DFT results

Formula & Case & Functional & Bond distance of the new Si-Ga bond in the product state [angstrom] & Bond distance of the new Si-H bond in the product state [angstrom] \\
\hline
H-covered GaN(0001) & reaction SiH2(g) + H* → SiH3* (insertion in a surface bond) at a surface Ga atom, H on three top atoms in four, 1.05 nm² cell & r2SCAN+rVV10 & 2.42 & 1.48 \\